{"formula": "α-PbO2-type manganese(II) fluoride", "xc": "r2SCAN+U", "net magnetization [μB/atom]": 0.00}
{"formula": "FeO6SbSr2", "sg": "#87", "xc": "r2SCAN+U", "net magnetization [μB/atom]": 0.00}